LDA gives Co1 Ni1 Si4 [#166] a formation energy of -0.49 eV per atom.